DFT results

bare W(110), C atom (in C3H7Si; bonded to 3 H and C) of reacted Si(nPr)Cl3 (split into C3H7Si (on W) and 3 × Cl (on W)), coverage 0.88 per nm² / PBEsol ΔSCF on r2SCAN+rVV10 geometries (remark: not checked against measurements; other products may be lower; a charge-transfer final state, so the main line may lie higher) / core-level C 1s binding-energy shift (relative to C bonded to 3 H and C in gaseous Si(nPr)Cl3, after adding the adsorbate-free surface's work function) -1.39 eV
(110) surface of molybdenum with a 2×1 superstructure of oxygen in threefold hollows at half-monolayer coverage, C atom (in CO; bonded to O, and to 2 Mo of the surface) of reacted tricarbonyl(1,3-cyclohexadiene)ruthenium (split into C8H8O2Ru (on Mo and O) and CO (on Mo)), surface coverage 0.89 nm⁻² / PBEsol ΔSCF on r2SCAN+rVV10 geometries (remark: not checked against measurements; other products may be lower) / core-level C 1s binding-energy shift (relative to C bonded to O and Ru in gaseous Ru(chd)(CO)3, after adding the adsorbate-free surface's work function) -2.47 eV